{"formula": "V_N near the Si3N4/GaN(1-100) interface", "case": "0.5 Å from interface 2 on the GaN side, at a site with 3 Ga and 1 Si nearest neighbours", "xc": "HISS", "remark": "one site in one model; shallow levels aren't counted; includes a wider rearrangement of the stack", "energetically favoured charge state with EF at the top of the GaN valence band [e]": 3, "charge state with the lowest formation energy for EF at the CBM of GaN [e]": -1}